Computed values

r²SCAN+rVV10 gives TiBr4 adsorbed on the hydrogen-terminated Si0.5Ge0.5(100) surface with a (2×1) dimer reconstruction and a single H on each dimer atom (not dissociated, surface concentration 0.82E14 cm-2) (remark: one random arrangement of the alloy) a net Bader charge of the adsorbate of -0.02 e and a vacuum level shift upon adsorption of 0.01 eV. rev-vdW-DF2 with HSE06 band edges gives Si_{B} in Al7BN8 (Cm) (ordered compound, μi set to the pure elements) (remark: not checked against measurements) an E_form (EF at midgap) of -1.59 eV and an equilibrium charge state for a mid-gap Fermi level of 1 e. r²SCAN+rVV10//rev-vdW-DF2 gives Ru(CH3)(CO)2* → Ru(CH3)(CO)* + CO* on Ru(0001) (remark: this method puts whole depositions too far uphill) a ΔEr (each adsorbed species calculated separately) of -0.16 eV. ωB97M-V//ωB97X-D3(BJ) predicts that the gas-phase dissociation BClI2⁺ (rearranged) → BI2⁺ + Cl (remark: not checked against measurements) has an E_diss at 0 K of 2.42 eV. scalar-relativistic LDA gives an isolated neutral Be–Pt atom pair (zero of energy at infinitely separated atoms, lowest electronic state obtained) (remark: not checked against measurements) an interaction potential at an internuclear distance of 0.15 Å of 9049.6 eV, an interaction potential at an internuclear distance of 0.2 Å of 4994.0 eV, an interaction potential at an internuclear distance of 0.25 Å of 3056.9 eV, an interaction potential at an internuclear distance of 0.3 Å of 2006.2 eV, an interaction potential at an internuclear distance of 0.35 Å of 1366.8 eV and an interaction potential at an internuclear distance of 0.4 Å of 953.5 eV. harmonic transition-state theory on rev-vdW-DF2 predicts that ring C–H scission of adsorbed ethylcyclopentadiene to adsorbed EtCp and H on the (211) face of Ir (EtCpH: 1-ethylcyclopentadiene) (remark: this method missed its lab check on barriers) has a log10 of the forward rate constant in s⁻¹ at 200 °C of 6.9, a log10 of the forward rate constant in s⁻¹ at 300 °C of 8.0, a log10 of the forward rate constant in s⁻¹ at 400 °C of 8.7, a log10 of the reverse rate constant in s⁻¹ at 300 °C, per site at unit coverages of 4.0 and a log10 of the reactive sticking coefficient at 300 °C of 0.0. rev-vdW-DF2 gives the reaction cyclo[CCCHCHCH]* → CCHCHCHC* on Si/Ti-terminated C54-TiSi2(131) (axes a < b < c) a breaking C–C bond length in the transition state of 2.03 Å, an imaginary frequency of the transition state (magnitude, rigid slab) of 370 cm-1, a q_Bader(ads) at the TS of -2.44 e and a ZPE difference between transition state and initial state of -0.10 eV. ωB97M-V//ωB97X-D3(BJ) gives the gas-phase dissociative ionization e⁻ + InCl3(thf) → InCl2(thf)⁺ + Cl + 2 e⁻ (thf: tetrahydrofuran) (remark: not checked against measurements) a thermochemical reaction threshold ΔE(0 K) of 10.73 eV. r²SCAN-D4//ωB97X-D3(BJ) gives the Bi + SH dissociation channel of the isolated Bi(SH) molecule (remark: not checked against measurements) a bond dissociation energy at 0 K of 2.31 eV. DD-PBE0 + transition-state theory with r²SCAN prefactors gives interstitial H in amorphous InGaZnO4 of low density (5.24 g/cm³) (mean over sites) (remark: a learned potential made the glass; not checked against measurements; in r2SCAN it would probably ionise first at some sites) a log10 rate constant (s⁻¹) at 100 °C for M–H → M′–H transfer over the lowest barrier, q = -1 of 3.3, a log10 rate constant (s⁻¹) at 250 °C for M–H → M′–H transfer over the lowest barrier, q = -1 of 6.0 and a log10 rate constant (s⁻¹) at 400 °C for M–H → M′–H transfer over the lowest barrier, q = -1 of 7.6. B2GP-PLYP-D3(BJ)//ωB97X-D3(BJ) predicts that the gas-phase dissociative ionization e⁻ + Ir(hfac)(CO)2 → Ir(CO)2⁺ + hfac + 2 e⁻ (hfac: hexafluoroacetylacetonato) (remark: not checked against measurements; a ground state's spin is unsure) has a thermochemical reaction threshold ΔE(0 K) of 13.51 eV. HSE06 + Boltzmann transport with a constant mean free path gives B2 ScRh (Pm-3m) (r2SCAN structure) (remark: the same calculation in r2SCAN missed its lab check) a nH(295 K) from the magnitude of the mean Hall coefficient of 3.18 ×10²² cm⁻³ and a carrier Hall mobility normalised to a mean free path of 1 nm at 295 K of 0.954 cm²/(V s).